DFT results

According to r²SCAN, ScYN2 (P4/nmm, No. 129) (remark: doubtful) has an average electron effective mass of 0.23 m_e.